Computed values

compound, system, functional, remark, energy relative to AbC AbbA stacking [meV per unit cell]
bilayer of GaSe-type Ga2SeTe (Se-Ga-Ga-Te from the bottom) on SnSe2 in AbC BccB stacking, "registry given bottom first, anions in caps, strained to a shared lattice constant a", HSE06-D3(BJ) on r²SCAN+rVV10 geometries, "not checked against measurements; sensitive to the layer spacing, which this method didn't relax", 12.18